Simulation summary

[r2SCAN] Ti3Ni7 in P-1, #2: resistivity–mean free path product along the worst axis = 25.4 ×10⁻¹⁶ Ω m²
[r2SCAN] AgCrTiS4 in I212121, #24: elastic constant C11 = 124 GPa, elastic constant C12 = 58.6 GPa, elastic constant C13 = 69.5 GPa, elastic constant C22 = 127 GPa, elastic constant C23 = 74.4 GPa, elastic constant C33 = 108 GPa
[r2SCAN+rVV10] C10H4Fe2O7S in P-1, #2: E above hull = 321 meV per atom, cohesive energy (E_coh) = 5.46 eV per atom, mass density = 2.07 g/cm3
[r2SCAN] SmRhBi in Pnma: resistivity–mean free path product along the worst axis = 27.5 ×10⁻¹⁶ Ω m²
[r2SCAN] YCo2 in P6/mmm, #191: free-carrier plasma frequency = 2.50 eV, root-mean-square Fermi velocity = 4.05 ×10⁵ m/s, bulk resistivity × electron mean free path = 33.3 ×10⁻¹⁶ Ω m², ħω_p,min = 1.17 eV, ωp,max = 2.95 eV, resistivity × MFP along the best axis = 24.7 ×10⁻¹⁶ Ω m²
[r2SCAN] Ni3ZnB in Pmma, #51: ⟨q_Bader⟩(Ni) = -0.03 e, ⟨q_Bader⟩(Zn) = 0.27 e, ⟨q_Bader⟩(B) = -0.17 e
[r2SCAN+rVV10] BaAg2SnSe2S2 in C2, #5: me* = 0.30 m0
[HSE06] FrOCN in Ima2, #46: theoretical energy gap = 5.46 eV
[r2SCAN] ZnGa4Sn in P6/mmm, #191: interband imaginary permittivity ε″ at 3 eV = 6.5, interband imaginary permittivity ε″ at 5 eV = 1.5
[r2SCAN] Ba6Ca6Mg(CO3)13 in R3: electron density-of-states effective mass = 3.8 m0, CB effective density of states at 300 K = 1.8e+20 cm^-3, splitting between the lowest and second-lowest conduction bands = 0.08 eV, hole effective mass = 19 m0, hole density-of-states effective mass = 7.9 m0, NV (300 K) = 5.6e+20 cm^-3
[r2SCAN] Cu3Ga in P63/mmc, #194 (remark: metallic, and in good metals electrons carry most of the heat): electronic thermal conductivity LσT at 300 K (Wiedemann–Franz) = 150 W/(m K), B/G ratio = 2.90, P-wave velocity VP = 4.95 km/s, transverse acoustic velocity = 2.41 km/s, Debye sound velocity vD = 2.70 km/s, Debye temperature θD = 350 K, minimum lattice thermal conductivity = 1.0 W/(m K)
[r2SCAN] CaPd4CuGa2 in R-3m: magnitude of the Cu quadrupole coupling constant = 6.52 MHz, highest pure quadrupole resonance frequency of copper = 3.26 MHz, Ga-site Vzz = 6.69 ×10²¹ V/m², η of the EFG at Ga = 0.00, magnitude of the Ga quadrupole coupling constant = 27.7 MHz, highest pure quadrupole resonance frequency of gallium = 13.8 MHz
[r2SCAN] MnNi3 in I4/mmm, #139: minimum Mn–Ni interatomic distance = 2.50 Å, Ni–Ni nearest-neighbor distance = 2.50 Å
[r2SCAN] CrNi2Si3 in Pmc21, #26: shear modulus G = 109 GPa, E-modulus = 276 GPa, Poisson ratio (ν) = 0.26, mass density = 5.89 g/cm3, inverse volume compressibility = 192 GPa, universal elastic anisotropy index = 0.77
[r2SCAN] Y2Ni4CuSb3 in P-4m2, #115, antimony-121 Mössbauer spectra: average isomer shift relative to InSb = 2.57 mm/s
[r2SCAN+U] Mg14NiMnO16 in Pmmm, #47: Ni-site Vzz = -3.22 ×10²¹ V/m², η of the EFG at Ni = 0.12, magnitude of the Ni quadrupole coupling constant = 12.6 MHz, highest pure quadrupole resonance frequency of nickel = 6.32 MHz, Mn-site Vzz = -2.06 ×10²¹ V/m², η of the EFG at Mn = 0.47